{"compound": "a C dangling bond (backed by three Si) near the interface of SiO2 on the polar faces of 4H-SiC", "system": "0.8 Å into the 4H-SiC from interface 2, the C face, (000-1), of 4H-SiC against SiO2, total charge 0, reaction: C• + NH3 → C-NH2 + H", "method": "RPBE", "remark": "one path at one site in one model; not checked against measurements", "energy of the initial state relative to the neutral dangling bond alone and NH3 in the gas [eV]": 0.06, "energy of the transition state relative to the neutral dangling bond alone and NH3 in the gas [eV]": 3.36, "energy of the final state relative to the neutral dangling bond alone and NH3 in the gas [eV]": 2.46}
{"compound": "As DB (AsGaIn back-bonded) near Al₂O₃/In₀.₅Ga₀.₅As(001) with As termination", "system": "1.4 Å into the In0.5Ga0.5As from interface 2, the lower As-terminated (001) face of In0.5Ga0.5As against Al2O3, total charge 0, reaction: As• + NH3 → As-NH2 + H", "method": "r2SCAN+rVV10", "remark": "one path at one site in one model; the bonds that change differ from those named; the released atom ends up bonded, not free; not checked against measurements", "energy of the initial state relative to the neutral dangling bond alone and NH3 in the gas [eV]": -1.23, "energy of the transition state relative to the neutral dangling bond alone and NH3 in the gas [eV]": -0.30}
{"compound": "dangling bond on a silicon atom with two Si and one O nearest neighbors, in the vicinity of the SiO₂/Si(001) interface", "system": "1.2 Å into the Si from interface 1, total charge 0, reaction: Si• + NH3 → Si-NH2 + H", "method": "RPBE", "remark": "one path at one site in one model; the released atom ends up bonded, not free; an end point may not be fully relaxed; not checked against measurements", "energy of the initial state relative to the neutral dangling bond alone and NH3 in the gas [eV]": 0.63}